DFT results

## MgCd2HgSe4 (space group I-42m), -2.4% biaxial strain in the (001) plane
DFT-HSE06 results
volume: 27.9 Å3/atom

## orthorhombic BeCdSSe (space group Pmc21)
PET-MAD-S 1.6 (machine-learned potential) results
volume: 20.7 Å3/atom

## triclinic InPOTeSe2 (space group P1)
SevenNet-l3i5 (machine-learned potential) results
volume: 29.6 Å3/atom

## tetragonal Y2O2BrI (space group P4mm)
r²SCAN+D3(BJ) results
volume: 22.0 Å3/atom

## tetragonal AgCu2I4 (space group P-42m), +2.4% biaxial strain in the (001) plane
PET-MAD-S 1.6 (machine-learned potential) results
volume: 32.9 Å3/atom

## tetragonal LaRhAu2 (space group I4/mmm)
r²SCAN+SOC results
volume: 19.7 Å3/atom

## tetragonal Ge13C (space group I-4m2), -1% biaxial strain in the (001) plane
DFT-HSE06 results
volume: 20.9 Å3/atom

## HfZrSi (space group P4/nmm)
DFT-HSE06 results
volume: 19.2 Å3/atom